Compound & Space group & Method & Remark & Result \\
\hline
Hf3S3Se2Te & P1 & rVV10 & - & harmonic mean of the directional hole effective masses 0.307 m_e; Voigt–Reuss–Hill shear modulus 21.48 GPa; E_Hill 53.11 GPa; maximum zone-centre phonon frequency ω_max of the modelled cell 292.1 cm^-1; E_mix (ref. Hf3Se5Te and Hf3S5Te, both R3) -0.321 meV/atom; ν_H 0.236 \\
Ag3Cl5Fr2 & C2/m & r2SCAN & doubtful & harmonic mean of the directional hole effective masses 1.757 m_e \\
BeMgSn2As4 & I-4 & r2SCAN & - & harmonic mean of the directional hole effective masses 0.178 m_e \\
GeRhV & F-43m & LAK & doubtful & harmonic mean of the directional hole effective masses 1.120 m_e \\
InLiS2 & Pmn2_1 & HSE06 & doubtful & harmonic mean of the directional hole effective masses 1.155 m_e \\
AlGePSr2 & P2_1/m & HSE06 & doubtful & harmonic mean of the directional hole effective masses 0.228 m_e \\
Cu2GaS4Sc & I-4 & PBEsol & doubtful & harmonic mean of the directional hole effective masses 2.612 m_e \\
ordered Zn0.25Mg0.75Se0.25Te0.25S0.5 & Pmm2 & r2SCAN & doubtful & harmonic mean of the directional hole effective masses 0.668 m_e \\
F6LiLuRb2 & Fm-3m & r2SCAN & doubtful & harmonic mean of the directional hole effective masses 7.710 m_e \\
Al4As2NP & I-4 & vdW-DF3-opt2 & doubtful & harmonic mean of the directional hole effective masses 1.081 m_e \\
Li4BaSb2 & R-3m & r²SCAN+rVV10 & - & harmonic mean of the directional hole effective masses 0.353 m_e \\
AsCa3La3P2S3 & Cm & PBEsol & - & harmonic mean of the directional hole effective masses 0.620 m_e; Voigt–Reuss–Hill shear modulus 38.88 GPa; E_Hill 96.72 GPa; maximum zone-centre phonon frequency ω_max of the modelled cell 260.8 cm^-1; E_mix (ref. CaLaAsS and CaLaPS, both R3m) 0.965 meV/atom; ν_H 0.244 \\
K2SCl4Br2 & I4/m & PBEsol & - & harmonic mean of the directional hole effective masses 1.391 m_e; Voigt–Reuss–Hill shear modulus 5.97 GPa; E_Hill 15.73 GPa; second-order elastic constant C11 25.23 GPa; second-order elastic constant C12 6.75 GPa; second-order elastic constant C13 11.21 GPa \\
CdNa2Se4Si & I-42m & r2SCAN & - & harmonic mean of the directional hole effective masses 0.926 m_e \\
AsCd2I & I-42d & r²SCAN-L & - & harmonic mean of the directional hole effective masses 0.698 m_e \\
AsBaISr & R3m & HSE06 & doubtful & harmonic mean of the directional hole effective masses 0.804 m_e \\